{"formula": "half-Heusler NiMnSb", "sg": "F-43m", "case": "Pb substituting for Sb, 1 in 8", "xc": "LDA", "near-Fermi-level density of states (DOS, window half-width ≈ 0.4 eV) [states/eV per atom]": 0.309, "spin polarization around the Fermi energy [%]": 66.50, "total spin magnetic moment of the cell [μ_B]": 31.01, "maximum atom-resolved spin moment [μ_B]": 3.883}
{"formula": "TiC", "sg": "R-3m", "case": "under +3% of biaxial strain in the (111) plane", "xc": "PBEsol", "near-Fermi-level density of states (DOS, window half-width ≈ 0.4 eV) [states/eV per atom]": 0.160}
{"formula": "CuZn", "sg": "R-3m", "xc": "PBE", "near-Fermi-level density of states (DOS, window half-width ≈ 0.4 eV) [states/eV per atom]": 0.242}
{"formula": "orthorhombic intermetallic YIrAl", "sg": "Imma", "xc": "PBEsol", "near-Fermi-level density of states (DOS, window half-width ≈ 0.4 eV) [states/eV per atom]": 0.625, "polycrystalline shear modulus in the Voigt-Reuss-Hill approximation [GPa]": 64.97, "Young's modulus (Voigt–Reuss–Hill average) [GPa]": 169.4}
{"formula": "hexagonal ordered Ta0.5Nb0.5C", "sg": "P-6", "case": "Pb_Ta center (3-fold site), with 11.1% lead", "xc": "PBEsol", "near-Fermi-level density of states (DOS, window half-width ≈ 0.4 eV) [states/eV per atom]": 0.415}
{"formula": "tetragonal LaPd2AsP", "sg": "I4mm", "xc": "LDA", "near-Fermi-level density of states (DOS, window half-width ≈ 0.4 eV) [states/eV per atom]": 0.322, "energy relative to the composition-weighted average of LaPd2As2 and LaPd2P2 in their I4/mmm forms [meV/atom]": -0.655}
{"formula": "hexagonal La2Al2I (lanthanum aluminum iodide)", "sg": "P6_3/mmc", "case": "V_La (q = 0) center, 30 atoms/cell", "xc": "PBE", "near-Fermi-level density of states (DOS, window half-width ≈ 0.4 eV) [states/eV per atom]": 0.507}
{"formula": "monoclinic intermetallic CoNiCu2", "sg": "Cm", "case": "Ir_Co center (next to 2 Co, 5 Cu and 5 Ni), on 1 of 6 sublattice sites", "xc": "r2SCAN+rVV10", "near-Fermi-level density of states (DOS, window half-width ≈ 0.4 eV) [states/eV per atom]": 0.699, "spin polarization around the Fermi energy [%]": -53.80, "maximum atom-resolved spin moment [μ_B]": 2.023}
{"formula": "HfTaNbC3", "sg": "I4mm", "case": "W substituting for Nb, 1 in 5", "xc": "RPBE", "near-Fermi-level density of states (DOS, window half-width ≈ 0.4 eV) [states/eV per atom]": 0.322}
{"formula": "monoclinic GaB6As", "sg": "C2", "case": "As_i (q = 0) center, 32 atoms/cell", "xc": "r2SCAN", "near-Fermi-level density of states (DOS, window half-width ≈ 0.4 eV) [states/eV per atom]": 0.126}
{"formula": "FeB-type ZrSi", "case": "Al_Si center, doped with 6.25% aluminum and biaxially strained by -1.6% in the (001) plane", "xc": "PBEsol", "near-Fermi-level density of states (DOS, window half-width ≈ 0.4 eV) [states/eV per atom]": 0.311}
{"formula": "rhombohedral Hf4Ti3N7 (hafnium titanium nitride)", "sg": "R-3m", "case": "O_N center (site 1 of 4), with 14.3% oxygen", "xc": "r2SCAN+D3(BJ)-ATM", "near-Fermi-level density of states (DOS, window half-width ≈ 0.4 eV) [states/eV per atom]": 0.380}
{"formula": "orthorhombic CdSn5O6 (cadmium tin oxide)", "sg": "Pmm2", "case": "F_O center (site 1 of 4), on 1 of 12 sublattice sites", "xc": "rVV10", "near-Fermi-level density of states (DOS, window half-width ≈ 0.4 eV) [states/eV per atom]": 0.120}
{"formula": "rock-salt NbC", "sg": "Fm-3m", "xc": "PBE", "remark": "doubtful", "near-Fermi-level density of states (DOS, window half-width ≈ 0.4 eV) [states/eV per atom]": 0.372}
{"formula": "hexagonal NbWTe4 (niobium tungsten telluride)", "sg": "P-6m2", "xc": "MS2", "near-Fermi-level density of states (DOS, window half-width ≈ 0.4 eV) [states/eV per atom]": 0.464}
{"formula": "rhombohedral Hf3NbC4 (hafnium niobium carbide)", "sg": "R-3m", "case": "V_Nb (q = 0) center, 32 atoms/cell", "xc": "r2SCAN", "near-Fermi-level density of states (DOS, window half-width ≈ 0.4 eV) [states/eV per atom]": 0.243}
{"formula": "triclinic Ta4Nb2CN2", "sg": "P1", "xc": "RPBE", "near-Fermi-level density of states (DOS, window half-width ≈ 0.4 eV) [states/eV per atom]": 0.324}
{"formula": "Ti5NbN6", "sg": "P-3m1", "case": "C substituting for N (site 2 of 3), 4.17% C", "xc": "r2SCAN", "near-Fermi-level density of states (DOS, window half-width ≈ 0.4 eV) [states/eV per atom]": 0.403}
{"formula": "cubic PbNbO3 (lead niobium oxide)", "sg": "Pm-3m", "case": "Al_Pb center, on 1 of 8 sublattice sites", "xc": "r2SCAN", "near-Fermi-level density of states (DOS, window half-width ≈ 0.4 eV) [states/eV per atom]": 0.358}
{"formula": "CsCl-type CoSi", "sg": "Pm-3m", "case": "Pt substituting for Co, 12.5% Pt", "xc": "LDA", "near-Fermi-level density of states (DOS, window half-width ≈ 0.4 eV) [states/eV per atom]": 0.809, "spin polarization around the Fermi energy [%]": -13.97, "total spin magnetic moment of the cell [μ_B]": 1.434, "maximum atom-resolved spin moment [μ_B]": 0.229}
{"formula": "hexagonal ZrBr3 (zirconium bromide)", "sg": "P6_3/mcm", "case": "Nb_Zr center, on 1 of 6 sublattice sites", "xc": "SCAN", "remark": "doubtful: the average over energy may be far from the value at the Fermi level itself, and can even change the other way", "near-Fermi-level density of states (DOS, window half-width ≈ 0.4 eV) [states/eV per atom]": 0.339}
{"formula": "Ta2AgAl5", "sg": "P4/mmm", "case": "Pb substituting for Ag, 1 in 4", "xc": "r2SCAN", "near-Fermi-level density of states (DOS, window half-width ≈ 0.4 eV) [states/eV per atom]": 0.369}
{"formula": "rhombohedral ordered NiGe0.25Si0.75", "sg": "R3", "case": "Pd_Ni center (next to 1 Ge, 6 Ni and 6 Si), with 25% palladium", "xc": "PBE", "near-Fermi-level density of states (DOS, window half-width ≈ 0.4 eV) [states/eV per atom]": 0.400}
{"formula": "β-AlCo", "xc": "PBE", "remark": "doubtful", "near-Fermi-level density of states (DOS, window half-width ≈ 0.4 eV) [states/eV per atom]": 0.444, "Drude ħω_p (rms average over x, y and z) [eV]": 3.921, "directionally averaged resistivity–mean free path product [10⁻¹⁶ Ω m²]": 17.52}